r2SCAN+rVV10 predicts that a substitutional Cr impurity at the Si site (CrSi) in A15 trimolybdenum silicide (1 out of 8) has an average DOS within approximately ±0.4 eV of the Fermi level of 0.505 states/eV per atom, a spin polarization near the Fermi level of 6.23 %, a net μ$_{spin}$ per cell of 3.123 μ_B and a largest atomic spin magnetic moment of 2.691 μ_B.
HSE predicts that a substitutional Ge impurity at the Si site (GeSi) in RhRuSr$_2$Si$_2$ (P$\bar{4}$m2, no. 115) (12.5% Ge substitution) (remark: doubtful: it relaxed to a cell whose proportions differ from the given one's by over 8%) has an average DOS within approximately ±0.4 eV of the Fermi level of 0.440 states/eV per atom.
rSCAN predicts that Pt$_2$Zr$_2$TeS$_2$Se$_5$ (Pm, no. 6) has an average DOS within approximately ±0.4 eV of the Fermi level of 0.126 states/eV per atom.
HSEsol gives HfZr2PtAuNiAl3 (Imm2) an average DOS within approximately ±0.4 eV of the Fermi level of 0.390 states/eV per atom and a ΔE$_{mix}$ vs. Amm2 HfZr$_2$Pt$_2$NiAl$_3$ and Amm2 HfZr$_2$Au$_2$NiAl$_3$ of 13.06 meV per atom.
r2SCAN+D3(BJ)-ATM predicts that a neutral W vacancy (VW) (site 1 of 3) in Mo$_2$W$_5$Ta (Pbam, no. 55) (32-atom simulation cell) has an average DOS within approximately ±0.4 eV of the Fermi level of 0.519 states/eV per atom.
optB88-vdW predicts that a substitutional I impurity at the Se site (ISe) in Pd$_5$Se$_2$ (P$\bar{1}$, no. 2) (1 out of 8) has an average DOS within approximately ±0.4 eV of the Fermi level of 0.655 states/eV per atom.
r²SCAN gives a neutral H interstitial defect (H$_{i}$) in AlHf$_4$C$_3$ (P6$_3$/mmc, no. 194) (48-atom simulation cell) an average DOS within approximately ±0.4 eV of the Fermi level of 0.189 states/eV per atom.
r2SCAN+rVV10 predicts that a substitutional Ni impurity at the Ge site (NiGe) in Co$_7$Hf$_4$Ge$_6$ (Im$\bar{3}$m, no. 229) (1 out of 12) has an average DOS within approximately ±0.4 eV of the Fermi level of 0.433 states/eV per atom.
AM05 gives RuCo2CuAl4 (C2/m) an average DOS within approximately ±0.4 eV of the Fermi level of 0.419 states/eV per atom.
vdW-DF3-opt1 gives a neutral Ti vacancy in KTiS2 (R3m) (28-atom cell) an average DOS within approximately ±0.4 eV of the Fermi level of 0.421 states/eV per atom.
HSE predicts that a neutral O interstitial in TaRuPt2 (P4/mmm) (32-atom cell) has an average DOS within approximately ±0.4 eV of the Fermi level of 0.475 states/eV per atom.
GGA-PBEsol predicts that a substitutional S impurity at the Se site (SSe) (site 1 of 2) in Sc$_5$SbSe$_4$ (C2/m, no. 12) (1 out of 12) has an average DOS within approximately ±0.4 eV of the Fermi level of 0.539 states/eV per atom.